1. CdZnTe2 in P3m1: r²SCAN calculated lowest direct bandgap 1.320 eV